DFT results

With hybrid DFT (HSE06), we obtain for SSe$_{2}$Sn$_{2}$Zn (#156) a calculated band gap of 0.64 eV.
With DD-r²SCANH, we obtain for InAlPSb (Cm) a calculated band gap of 1.43 eV.
With HSE12, we obtain for CMg$_{2}$Rh$_{6}$ (#225) a volume of 13.2 Å³/atom.
With hybrid DFT (HSE06), we obtain for SrMoF6 (R-3) (remark: doubtful) a calculated band gap of 2.17 eV.
With DFT (PBEsol), we obtain for Ba2SrSnO (P4/mmm) (remark: without LO-TO splitting) a top optical phonon of 202 cm-1.
With mBEEF, we obtain for LiGaSnS4 (I-4) a mean electron mass of 0.51 m_e.
With DD-RSH-CAM, we obtain for Ba$_{2}$HfO$_{6}$Zr (#123) a calculated smallest direct gap of 5.985 eV.
With optB88-vdW, we obtain for LiO$_{4}$ScZn$_{2}$ (#121) a volume of 12.3 Å³/atom.